DFT results

Within DFT (r2SCAN), In5 Zn1 [C2/m] is found to have an absorption cross section per particle volume (C_abs/V) for a small sphere immersed in water, 400 to 700 nm of 3.2 μm²/μm³ and an absorption cross section per particle volume (C_abs/V) for a small sphere immersed in water, 700 to 1350 nm of 0.99 μm²/μm³.
Within DFT (r2SCAN), Ca2 Ga4 In1 Pd3 [P-4m2] is found to have an absorption cross section per particle volume (C_abs/V) for a small sphere immersed in water, 400 to 700 nm of 32 μm²/μm³ and an absorption cross section per particle volume (C_abs/V) for a small sphere immersed in water, 700 to 1350 nm of 3.5 μm²/μm³.